Formula; System; Theory; Remark; Initial-state ΔBE(O 1s) vs. the O mean in the defect-free film [eV]; Change in the atom's initial-state O 1s binding energy on introducing the defect [eV]
amorphous In-Ga-Zn-O (In:Ga:Zn = 1:3:2); "O atom (bonded to 2 In and 1 Ga; 2.72 Å from the defect) at interstitial H (charge +1; as a hydroxyl; nearest metals Ga at 2.5 Å, In at 2.6 Å, Zn at 2.7 Å, Ga at 2.9 Å and Ga at 3.3 Å)"; r2SCAN meta-GGA; "not checked against measurements; a learned potential made the glass; without the cell's charged background, about 0.2 eV higher per unit of positive charge; with the core hole its sign may differ"; -0.43; 0.12
amorphous In-Ga-Zn-O (In:Ga:Zn = 5:1:3); "O atom (bonded to 2 In and 1 Ga; 2.47 Å from the defect) at an O vacancy (charge +2; the missing O was bonded to 4 In; nearest metals In at 2.1 Å, In at 2.4 Å, In at 2.5 Å, In at 2.6 Å and Zn at 3.7 Å)"; r2SCAN meta-GGA; "not checked against measurements; a learned potential made the glass; without the cell's charged background, about 0.2 eV higher per unit of positive charge; with the core hole its sign may differ"; 0.60; 0.72
amorphous In-Ga-Zn oxide (In:Ga:Zn = 2:3:1); "O atom (bonded to 3 Ga; 2.89 Å from the defect) at interstitial H (charge +1; as a hydroxyl; nearest metals Ga at 2.4 Å, Ga at 2.7 Å, In at 2.7 Å, Zn at 2.8 Å and Ga at 2.9 Å)"; r2SCAN meta-GGA; "not checked against measurements; a learned potential made the glass; without the cell's charged background, about 0.2 eV higher per unit of positive charge; with the core hole its sign may differ"; -0.79; 0.05
a-InGaZnO₄ model prepared by cooling at 270 K/ps; "O atom (bonded to 1 In and 2 Ga; 3.83 Å from the defect) at an O vacancy holding one H (charge -1; as H on metal; the missing O was bonded to 2 In and 1 Ga; nearest metals In at 1.8 Å, Ga at 2.1 Å, In at 2.4 Å, In at 3.5 Å and Ga at 3.5 Å)"; r2SCAN meta-GGA; "not checked against measurements; a learned potential made the glass; it may ionize in a larger cell; metals trap two of the electrons, and in HSE06 such forms are almost never as stable as charge +1; without the cell's charged background, about 0.2 eV higher per unit of positive charge; with the core hole its sign may differ"; -0.06; -0.15
amorphous In-Ga-Zn-O (In:Ga:Zn = 1:1:4); "O atom (bonded to 1 In and 3 Zn; 3.70 Å from the defect) at an O vacancy (charge +2; the missing O was bonded to 1 In and 3 Zn; nearest metals In at 1.6 Å, Zn at 2.5 Å, Zn at 2.5 Å, Zn at 2.7 Å and Ga at 3.0 Å)"; r2SCAN meta-GGA; "not checked against measurements; a learned potential made the glass; without the cell's charged background, about 0.2 eV higher per unit of positive charge; with the core hole its sign may differ"; -0.30; 0.09
a-InZnO (In:Zn = 1:1); "O atom (bonded to 2 In and 2 Zn; 3.08 Å from the defect) at interstitial H (charge +1; as a hydroxyl; nearest metals Zn at 2.4 Å, Zn at 2.6 Å, In at 2.6 Å, In at 2.8 Å and In at 3.0 Å)"; r2SCAN meta-GGA; "not checked against measurements; a learned potential made the glass; without the cell's charged background, about 0.2 eV higher per unit of positive charge; with the core hole its sign may differ"; 0.30; 0.05
amorphous In-Ga oxide (In:Ga = 3:1); "O atom (bonded to 2 In and 2 Ga; 3.06 Å from the defect) at an O vacancy (charge 0; the missing O was bonded to 2 In and 1 Ga; nearest metals Ga at 1.6 Å, In at 2.2 Å, In at 2.6 Å, Ga at 3.0 Å and In at 3.6 Å)"; r2SCAN meta-GGA; "not checked against measurements; a learned potential made the glass; with the core hole its sign may differ"; 0.35; -0.07
amorphous In-Ga-Zn oxide (In:Ga:Zn = 4:1:1); "O atom (bonded to 3 In and 1 Zn; 2.81 Å from the defect) at interstitial H (charge +1; as a hydroxyl; nearest metals Zn at 2.3 Å, In at 2.6 Å, Ga at 2.7 Å, In at 2.7 Å and In at 2.9 Å)"; r2SCAN meta-GGA; "not checked against measurements; a learned potential made the glass; includes a lasting rearrangement of the glass; without the cell's charged background, about 0.2 eV higher per unit of positive charge; with the core hole its sign may differ"; 0.29; 0.06
a-InGaO (In:Ga = 2:1); "O atom (neighbours Ga at 1.80 Å (which has 4 O), Ga at 1.81 Å (4 O); 1.99 Å from the defect) at an O vacancy (charge 0; the missing O was bonded to 2 In and 1 Ga; nearest metals In at 1.7 Å, In at 1.7 Å, Ga at 2.6 Å, Ga at 3.1 Å and Ga at 3.3 Å)"; r2SCAN meta-GGA; "not checked against measurements; a learned potential made the glass; it may ionize in a larger cell; with the core hole its sign may differ"; -0.64; -0.77
amorphous In-Ga-Zn-O (In:Ga:Zn = 2:1:2); "O atom (bonded to 2 Ga and 1 Zn; 2.87 Å from the defect) at an O vacancy (charge +2; the missing O was bonded to 2 Ga and 1 Zn; nearest metals Zn at 2.1 Å, Ga at 2.3 Å, Ga at 2.8 Å, Zn at 3.1 Å and In at 3.1 Å)"; r2SCAN meta-GGA; "not checked against measurements; a learned potential made the glass; without the cell's charged background, about 0.2 eV higher per unit of positive charge; with the core hole its sign may differ"; 0.26; 0.09
amorphous In-Ga-Zn-O (In:Ga:Zn = 3:1:2); "O atom (bonded to 2 In and 2 Zn; 3.14 Å from the defect) at interstitial H (charge +1; as a hydroxyl; nearest metals In at 2.4 Å, In at 2.6 Å, In at 2.8 Å, In at 2.9 Å and In at 3.4 Å)"; r2SCAN meta-GGA; "not checked against measurements; a learned potential made the glass; without the cell's charged background, about 0.2 eV higher per unit of positive charge; with the core hole its sign may differ"; -0.06; -0.25
a-InZnO (In:Zn = 1:2); "O atom (bonded to 1 In and 2 Zn; to 2 In and 2 Zn without the defect; 3.48 Å from the defect) at interstitial H (charge -1; as a hydroxyl; nearest metals Zn at 2.3 Å, Zn at 2.4 Å, Zn at 2.5 Å, In at 2.8 Å and Zn at 3.0 Å)"; r2SCAN meta-GGA; "not checked against measurements; a learned potential made the glass; metals trap two of the electrons, and in HSE06 such forms are almost never as stable as charge +1; without the cell's charged background, about 0.2 eV higher per unit of positive charge; with the core hole its sign may differ"; -0.34; -0.71